DFT results

Ta6VMo (I4/mmm) by r²SCAN → magnetic moment per atom 0.00 μB per atom
Ag2 Pt1 Y1 (I4/mmm) by r²SCAN → 4d orbital population per Y atom (occupied states) 2.2, occupied Y 4d band centre relative to EF -3.21 eV, 5d orbital population per Pt atom (occupied states) 9.1, occupied Pt 5d band centre relative to EF -3.32 eV, 4d orbital population per Ag atom (occupied states) 9.8, occupied Ag 4d band centre relative to EF -5.28 eV